Computed values

HSEsol gives orthorhombic NaGaTeSe (I2₁2₁2₁, #24) a calculated band gap of 2.54 eV.